First-principles data

According to HSE06-D3(BJ)//r2SCAN+rVV10, the reaction O-Y(MeCp)2* + H2O → O-Y(MeCp)(OH)* + MeCpH (co-reactant's ligand exchange; following O-H* + Y(MeCp)3 → O-Y(MeCp)2* + MeCpH; the grafted Y is bonded to one O and one OH of the surface) on (101) surface of α-cristobalite SiO$_2$ with 4.9 Q³ silanols per nm² (periodic cell with a 1.63 nm² cross section) (remark: not checked against measurements; includes a rearrangement of the surface) has an adsorption energy before reaction (negative if bound) of -1.00 eV.